DFT (PBEsol) gives NbSi (space group P6<sub>3</sub>/mmc, no. 194) an E<sub>form</sub> of -0.4 eV/atom.